Computed values

Within PBE0-D3(BJ)//ωB97X-D3(BJ), dissociative ionization of gas-phase CF₂BrI by electron impact to give CF₂I⁺ + Br + 2e⁻ is found to have a reaction threshold energy from thermochemistry at 0 K of 10.76 eV.
charge-compensated Ca-doped tetragonal ZrO₂ (P42/nmc) with Ca on 9.38% of cation sites and vacancies on 4.69% of O sites (stress-free, one quasi-random Zr29Ca3O61 cell) was studied in LDA (remark: not checked against measurements), where its average high-frequency dielectric constant ε_∞ equals 5.35.